Simulation summary

With ωB97X-D3(BJ), we obtain for gaseous SiMe2(tBu) (name: (tert-butyl)dimethylsilicon) a shortest distance from the central silicon atom to a ligand carbon atom of 1.883 Å, a maximum centre-to-ligand Si–C distance of 1.910 Å, a smallest angle subtended at silicon by two bonded carbon atoms of 109 degrees and a largest C–Si–C bond angle of 111 degrees.
Calculations on gaseous SiMe3(nPr)⁺ (doublet, cation of: trimethyl(propyl)silane) with ωB97X-D3(BJ) yield a shortest distance from the central silicon atom to a ligand carbon atom of 1.841 Å, a maximum centre-to-ligand Si–C distance of 2.214 Å, a smallest angle subtended at silicon by two bonded carbon atoms of 99 degrees and a largest C–Si–C bond angle of 117 degrees.
With ωB97X-D3(BJ), we obtain for gaseous SiCp⁻ (singlet, rearranged, anion of: (cyclopentadienyl)silicon) (remark: a ground state's spin is unsure) a shortest d(Si–C) of 1.848 Å.
With ωB97X-D3(BJ), we obtain for gaseous SiCpF⁺ (doublet, cation of: (cyclopentadienyl)fluorosilicon) a shortest distance from the central silicon atom to a ligand carbon atom of 2.058 Å, a maximum centre-to-ligand Si–C distance of 2.198 Å, a r(Si-F) of 1.588 Å and a Cp(centroid)–Si–F angle of 138 degrees.
Calculations on gaseous SiCpF3⁺ (doublet, cation of: (cyclopentadienyl)trifluorosilane) with ωB97X-D3(BJ) yield a shortest distance from the central silicon atom to a ligand carbon atom of 1.902 Å, a maximum centre-to-ligand Si–C distance of 3.659 Å, a centre-to-ligand Si–F distance of 1.562 Å, a θ$_{min}$(Cp–Si–F) of 84 degrees, a widest Cp-Si-F bond angle of 117 degrees and a smallest angle subtended at silicon by two bonded fluorine atoms of 111 degrees.
Calculations on gaseous SiMe3(dmp)⁺ (doublet, rearranged, cation of: (3-dimethylaminopropyl)trimethylsilane) with ωB97X-D3(BJ) yield a shortest d(Si–C) of 1.853 Å and a r(Si-N) of 1.910 Å.
Calculations on gaseous SiMe2(OEt)2⁺ (doublet, cation of: diethoxydimethylsilane) with ωB97X-D3(BJ) yield a shortest distance from the central silicon atom to a ligand carbon atom of 1.841 Å, a maximum centre-to-ligand Si–C distance of 2.150 Å, a centre-to-ligand Si–O distance of 1.593 Å, a C-Si-C bond angle of 100 degrees, a C-Si-O bond angle (min.) of 100 degrees and a largest C–Si–O bond angle of 120 degrees.
Calculations on gaseous SiMe3Et⁺ (doublet, cation of: ethyltrimethylsilane) with ωB97X-D3(BJ) yield a shortest distance from the central silicon atom to a ligand carbon atom of 1.840 Å, a maximum centre-to-ligand Si–C distance of 2.221 Å, a smallest angle subtended at silicon by two bonded carbon atoms of 100 degrees and a largest C–Si–C bond angle of 117 degrees.
With ωB97X-D3(BJ), we obtain for gaseous Si(allyl)Me3 (name: (allyl)trimethylsilane) a shortest distance from the central silicon atom to a ligand carbon atom of 1.873 Å, a maximum centre-to-ligand Si–C distance of 3.712 Å, a C-Si-C bond angle of 110 degrees, a smallest C-Si-allyl angle of 90 degrees and a largest C-Si-allyl angle of 135 degrees.
Calculations on gaseous Si(vinyl)4⁺ (doublet, rearranged, cation of: tetravinylsilane) with ωB97X-D3(BJ) yield a shortest d(Si–C) of 1.812 Å.
With ωB97X-D3(BJ), we obtain for gaseous SiEt4⁺ (doublet, cation of: tetraethylsilane) a shortest distance from the central silicon atom to a ligand carbon atom of 1.847 Å, a maximum centre-to-ligand Si–C distance of 2.194 Å, a smallest angle subtended at silicon by two bonded carbon atoms of 100 degrees and a largest C–Si–C bond angle of 117 degrees.
With r²SCAN, we obtain for SiC [P63mc] (4H polytype, in compression along [10-10], other stresses relaxed) a smallest silicon–carbon separation at maximum stress between atoms that were neighbours at zero strain of 1.78 Å and a maximum Si–C bond length at peak stress (bonds as defined in the unstrained crystal) of 1.87 Å.
With PBE0-D3(BJ), we obtain for gaseous Si(allyl)Cl3 a shortest Si–C bond distance between the central atom and a ligand of 1.859 Å, a maximum Si-C distance between the central atom and its ligands of 3.718 Å, a Si-Cl bond distance, center to ligand of 2.035 Å, an IAO net atomic charge on the central silicon atom of 1.16 e and a net atomic charge of the central silicon atom by Bader partitioning of 2.90 e.
With ωB97X-D3(BJ), we obtain for gaseous SiMe(vinyl)⁻ (doublet, anion of: methyl(vinyl)silicon) a shortest distance from the central silicon atom to a ligand carbon atom of 1.879 Å, a maximum centre-to-ligand Si–C distance of 1.953 Å and a C-Si-C bond angle of 99 degrees.
Calculations on gaseous SiMeEt⁺ (doublet, cation of: ethyl(methyl)silicon) with ωB97X-D3(BJ) yield a shortest distance from the central silicon atom to a ligand carbon atom of 1.836 Å, a maximum centre-to-ligand Si–C distance of 1.845 Å and a C-Si-C bond angle of 120 degrees.
Calculations on gaseous SiMe3(NH2)⁺ (doublet, cation of: aminotrimethylsilane) with ωB97X-D3(BJ) yield a shortest distance from the central silicon atom to a ligand carbon atom of 1.844 Å, a maximum centre-to-ligand Si–C distance of 1.876 Å, a r(Si-N) of 1.836 Å, a smallest angle subtended at silicon by two bonded carbon atoms of 114 degrees, a largest C–Si–C bond angle of 117 degrees and a C-Si-N bond angle (min.) of 97 degrees.
Calculations on gaseous Si(CH2SiMe3)(OMe)3⁺ (doublet, in loosely held pieces, cation of: trimethoxy(trimethylsilylmethyl)silane) with ωB97X-D3(BJ) yield a shortest d(Si–C) of 1.842 Å and a shortest d(Si–O) of 1.603 Å.
Calculations on gaseous SiMe3(OMe)⁺ (doublet, cation of: methoxytrimethylsilane) with ωB97X-D3(BJ) yield a shortest distance from the central silicon atom to a ligand carbon atom of 1.834 Å, a maximum centre-to-ligand Si–C distance of 2.165 Å, a r(Si-O) of 1.603 Å, a smallest angle subtended at silicon by two bonded carbon atoms of 101 degrees, a largest C–Si–C bond angle of 121 degrees and a C-Si-O bond angle (min.) of 96 degrees.